DFT results

Compound; Space group; System; Functional; Remark; ⁹¹Zr anisotropic hyperfine coupling constant b (A∥ = a + 2b) [MHz]
monoclinic ZrO₂; -; Ge_Zr–N_O, charge 0, spin 1/2, on the O site with 3 Zr at a mean 2.09 Å, about C1 symmetry, nucleus: Zr with 6 O at 2.03 to 2.27 Å and 1 N at 2.28 Å, 2.28 Å from the atom with the most spin; DD-PBE0 on HSE06 geometries; "this charge is never the stable one; the isotropic part lacks core polarization"; 0.85
HfZrO4; Pc; Ga on Hf's site next to Si on Hf's site, polar orthorhombic phase, Hf and Zr in alternate (001) planes, charge 0, spin 1/2, about C1 symmetry, nucleus: Zr with 7 O at 2.04 to 2.33 Å, 3.45 Å from the atom with the most spin; DFT-HSE06; "a lower, rearranged state exists; the isotropic part lacks core polarization"; 0.19